Calculated properties

Q: What does r2SCAN+rVV10 give for SrSiN2 in P21/c?
A: The bulk modulus is 114 GPa.

Q: What does PBEsol give for the (123) surface of Co5Ga6 in Immm (no spin)?
A: The surface energy is 1.68 J/m2.

Q: What does r2SCAN give for La$_{3}$O$_{6}$Sc in #148?
A: The electronic permittivity by r2SCAN is 4.11.

Q: What does r2SCAN give for 6H-perovskite Ba$_{3}$O$_{9}$Sb$_{2}$Zn?
A: The electronic permittivity by r2SCAN is 3.96.

Task: estimate the PBEsol result for a (100)-oriented surface of ordered Hf$_{0.8}$Zr$_{0.2}$N in #87.
Answer: surface energy 2.20 J/m2

Task: estimate the r2SCAN+rVV10 result for AsN in P213.
Answer: volume 13.6 Å³/atom

Task: estimate the r2SCAN result for LaMn$_{2}$NP in #63.
Answer: magnetic moment 0.00 μB/atom

Q: What does band alignment in G0W0 (on r2SCAN's bands) give for the (101) surface of GeTe2 in I-42d?
A: The ionisation energy by G0W0 is 5.53 eV and the electron affinity by G0W0 is 4.57 eV.

Q: What does r2SCAN give for Al$_{6}$Cu$_{3}$Ni in #156?
A: The formation energy is -0.33 eV/atom.

Q: What does r2SCAN+rVV10 give for CaN$_{2}$Zr in #166?
A: The density is 5.02 g/cm³, the energy above competing phases is -161 meV/atom and the cohesive energy is 6.28 eV/atom.

Q: What does r2SCAN give for Ag$_{5}$Ba$_{2}$S$_{6}$Y in #12?
A: The volume is 23.3 Å³/atom.

Task: estimate the r2SCAN result for AgS$_{4}$TlZn$_{2}$ in #121.
Answer: volume 22.4 Å³/atom

Q: What does HSE06 give for BaO$_{7}$Rb$_{2}$Ta$_{2}$ in #139?
A: The calculated band gap is 3.59 eV.

Q: What does r2SCAN give for a (001)-oriented surface of Cu$_{2}$GeS$_{4}$Sr in #121?
A: The ionization potential is 5.32 eV.

Q: What does HSE06 give for Ba8InRh7F40 in P-1?
A: The calculated band gap is 2.65 eV.

Task: estimate the r2SCAN+D4 result for Au$_{2}$O$_{7}$Se$_{2}$ in #32.
Answer: density 6.91 g/cm³ and energy above competing phases 4 meV/atom

Q: What does r2SCAN give for Y3Ni7B2 in P63/mmc?
A: The formation energy is -0.48 eV/atom.

Q: What does HSE06 with spin-orbit coupling where it matters, at 300 K give for Pb5Te4Se in I4/mmm?
A: The density-of-states mass of the holes in HSE06 is 0.21 mₑ.

Task: estimate the r2SCAN result for a (001)-oriented surface of tetragonal barium tungsten oxide.
Answer: surface energy 0.45 J/m2

Q: What does HSE06 give for Pd6Ag2S in Fm-3m?
A: The magnetic moment is 0.00 μB/atom.

Task: estimate the r2SCAN result for a (001)-oriented surface of Hf$_{4}$O$_{32}$ScSr$_{23}$ in #65.
Answer: surface energy 0.52 J/m2

Q: What does r2SCAN+rVV10 give for a (001)-oriented surface of beta-BiCsS$_{2}$ in #14?
A: The surface energy is 0.36 J/m2.

Task: estimate the r2SCAN+rVV10 result for Ga$_{4}$La$_{2}$Sc$_{3}$ in #14.
Answer: density 5.44 g/cm³, energy above competing phases -3 meV/atom, cohesive energy 4.36 eV/atom and states at Fermi level 0.59 per eV per atom

Task: estimate the r2SCAN result for calcium dioxide in #205.
Answer: bulk modulus 101 GPa

Q: What does PBEsol give for Sc in dilute solid solution in C$_{3}$Mo$_{2}$Nb$_{2}$ in #12?
A: The heat of solution of Sc on Nb's site is -1.83 eV, the heat of solution of Sc on Nb's site at saturation is -0.58 eV and the change of volume by one atom of Sc on Nb's site is 0.2 Å³.

Q: What does r2SCAN give for ordered Hf$_{0.5}$Ti$_{0.5}$Ge$_{2}$ in #38?
A: The density is 8.44 g/cm³, the energy above competing phases is 52 meV/atom, the cohesive energy is 4.86 eV/atom and the states at Fermi level is 0.27 per eV per atom.

Q: What does HSE06 give for GeO$_{6}$Si$_{2}$ in #15?
A: The calculated band gap is 5.75 eV.

Task: estimate the r2SCAN+rVV10 result for scandium thiophosphate in #2.
Answer: bulk modulus 24 GPa

Task: estimate the r2SCAN result for A15 triniobium aluminide in #223.
Answer: mean energy of a set of vacancies 2.13 eV

Q: What does RPBE give for the (001) surface of La3V2N6 in I4/mmm (remark: on (001), O next to La, H to N)?
A: The energy of H2O's fragments side by side in RPBE is -0.75 eV.

Task: estimate the r2SCAN result for rubidium tantalate in #160.
Answer: magnetic moment 0.00 μB/atom

Q: What does r2SCAN give for La$_{3}$N$_{4}$Th in #221?
A: The volume is 18.2 Å³/atom.